Calculated properties

ordered InP0.5As0.5 (R3m), -2.4% equibiaxial strain in (0001)
functional: GGA-PBE
unit-cell edge length a: 4.191 Å
c-axis length: 21.34 Å
theoretical density: 5.149 g cm⁻³
average distance from each atom to its closest neighbor: 2.584 Å
smallest first-neighbour distance of indium: 2.572 Å
longest In bond length in the first coordination shell: 2.667 Å

Mn12Dy2P7 (P-6)
functional: GGA-PBE
unit-cell edge length a: 9.278 Å
c-axis length: 3.599 Å

VTiBa2S6 (P-3m1)
functional: LDA
unit-cell edge length a: 6.575 Å
c-axis length: 5.507 Å
theoretical density: 4.557 g cm⁻³
average distance from each atom to its closest neighbor: 2.535 Å
smallest first-neighbour distance of titanium: 2.387 Å
longest Ti bond length in the first coordination shell: 2.387 Å

NbTi2N3 (P-3m1)
functional: GGA-PBE
unit-cell edge length a: 3.033 Å
c-axis length: 7.523 Å
theoretical density: 6.391 g cm⁻³
average distance from each atom to its closest neighbor: 2.136 Å
smallest first-neighbour distance of titanium: 2.118 Å
longest Ti bond length in the first coordination shell: 2.138 Å

MnRhNiSn (F-43m)
functional: GGA-PBEsol
unit-cell edge length a: 6.105 Å
theoretical density: 9.788 g cm⁻³
average distance from each atom to its closest neighbor: 2.643 Å

Pb4SeTe3 (R-3m)
functional: GGA-PBE
unit-cell edge length a: 4.580 Å
c-axis length: 44.89 Å
theoretical density: 7.883 g cm⁻³
average distance from each atom to its closest neighbor: 3.222 Å

ordered InAs0.5Sb0.5 (P-4m2), +2% equibiaxial strain in (001)
functional: GGA-PBEsol
unit-cell edge length a: 4.555 Å
c-axis length: 6.149 Å
theoretical density: 5.549 g cm⁻³
average distance from each atom to its closest neighbor: 2.720 Å
smallest first-neighbour distance of antimony: 2.807 Å
longest Sb bond length in the first coordination shell: 2.807 Å

V2ScYSi4S4 (I4mm), +0.8% equibiaxial strain in (001)
functional: r²SCAN
unit-cell edge length a: 4.968 Å
c-axis length: 15.81 Å
theoretical density: 4.054 g cm⁻³
average distance from each atom to its closest neighbor: 2.564 Å
smallest first-neighbour distance of silicon: 2.470 Å
longest Si bond length in the first coordination shell: 2.628 Å

Zn3Ni4La2Ge3 (P6/mmm), -1.2% equibiaxial strain in (0001)
functional: GGA-PBEsol
unit-cell edge length a: 5.217 Å
c-axis length: 8.037 Å
theoretical density: 8.121 g cm⁻³
average distance from each atom to its closest neighbor: 2.590 Å
smallest first-neighbour distance of zinc: 2.524 Å
longest Zn bond length in the first coordination shell: 2.609 Å

Nb3MoO8 (Cmmm), -1% biaxial strain in the (100) plane
functional: r²SCAN
unit-cell edge length a: 6.819 Å
lattice constant b: 6.953 Å
c-axis length: 5.852 Å
theoretical density: 6.016 g cm⁻³
average distance from each atom to its closest neighbor: 1.999 Å
smallest first-neighbour distance of niobium: 1.979 Å

Sn4InPdAu2 (P2/m), -0.75% equibiaxial strain in (001)
functional: r²SCAN
unit-cell edge length a: 5.547 Å
lattice constant b: 4.336 Å
c-axis length: 7.858 Å
theoretical density: 9.584 g cm⁻³
average distance from each atom to its closest neighbor: 2.751 Å
smallest first-neighbour distance of palladium: 2.715 Å

ordered In0.5Al0.5N (P-6m2)
functional: GGA-PBE
unit-cell edge length a: 3.579 Å
c-axis length: 4.671 Å
theoretical density: 5.442 g cm⁻³
average distance from each atom to its closest neighbor: 2.066 Å
shortest interatomic distance involving In: 2.066 Å